r2SCAN meta-GGA gives a Cu1 Li1 Sr1(001) slab [Pnma, orthorhombic] an E_surf of 0.61 J/m2.